First-principles data

Crystal, Case, Method, Remark, Result
diamond cubic Si, "point defect Ge_{i}, charge +1, spin 1/2, about C3v symmetry, nucleus: Ge with 7 Si at 2.46 to 2.71 Å, part of the defect and with the most spin", DD-PBE0 on HSE06 geometries, this charge is never the stable one; probably depends on the cell's size; the isotropic part lacks core polarization, isotropic ⁷³Ge hyperfine coupling a -2.41 MHz; axial ⁷³Ge hyperfine coupling b (A∥ = a + 2b) -8.65 MHz
the reaction CH3CH2C* → CH3CHC* + H* on Rh(111), -, rev-vdW-DF2, -, C-H distance in the transition state (breaking bond) 1.60 Å; magnitude of the transition state's imaginary frequency (rigid slab) 836 cm-1; net Bader charge on the adsorbate in the transition state -0.21 e; zero-point correction to the forward barrier -0.15 eV
"dried amorphous SiO2, with strained, exposed Si and 1.4 free OH per nm²", "reaction SiH3Cl → SiH3* + Cl* (opening one of the surface's Si-O bonds), 1.45 nm² cell", ωB97M-V//r2SCAN+rVV10, r2SCAN+rVV10 missed its lab check on barriers; an unconfirmed saddle; one patch of a glass that a learned potential made; the slab has a lower form, activation barrier (from the adsorbed state) 0.39 eV; transition-state energy (relative to the separated reactants) -0.15 eV
Cu(111) (clean surface), "Br atom (bonded to 3 Cu of the surface; one of 2 alike) of reacted GeBr4 (split into Br2Ge (on Cu) and 2 × Br (on Cu)), coverage 1.14 per nm²", r2SCAN ΔSCF on r2SCAN+rVV10 geometries, "its lab check passed, but had no case like this; other products may be lower", "core-level Br 3d5/2 binding energy (from the Fermi level, calibrated to one measured line) 68.69 eV"